Compound & Symmetry & Method & Result \\
\hline
tetragonal Ba2LaAg3O6 & P4/mmm & DFT-r2SCAN & daylight through a 10 nm film 90 %; width of hyperbolic range 1.01 eV; mean interband ε2 from 800 to 2500 nm 0.56 \\
NaCl-type PrO & - & DFT-r2SCAN & daylight through a 10 nm film 67 %; mean interband ε2 from 800 to 2500 nm 0.83 \\
BaCu6P4 & I4/mmm & DFT-r2SCAN & daylight through a 10 nm film 81 %; width of hyperbolic range 0.00 eV; mean interband ε2 from 800 to 2500 nm 28 \\
rhombohedral La2NSe & R3m & DFT-r2SCAN & daylight through a 10 nm film 69 %; width of hyperbolic range 0.05 eV; mean interband ε2 from 800 to 2500 nm 3.9 \\